Calculations on ZnLi₄F₇ (space group Cm) with HSE06 yield a max. abs. magnetic moment per F atom (within atomic spheres) of 0.24 Bohr magnetons and a max. abs. magnetic moment per Zn atom (within atomic spheres) of 0.24 Bohr magnetons.

With HSE06, we obtain for PdRb₃O₂ (space group Pnnm) a max. abs. magnetic moment per Pd atom (within atomic spheres) of 0.51 Bohr magnetons and a max. abs. magnetic moment per O atom (within atomic spheres) of 0.21 Bohr magnetons.

With HSE06, we obtain for ordered W₀.₅Mo₀.₅F₃ (space group R-3) a max. abs. magnetic moment per Mo atom (within atomic spheres) of 1.73 Bohr magnetons and a max. abs. magnetic moment per W atom (within atomic spheres) of 1.50 Bohr magnetons.

With HSE06, we obtain for Co₃Rb₂F₈ (space group C2/m) a max. abs. magnetic moment per Co atom (within atomic spheres) of 2.65 Bohr magnetons.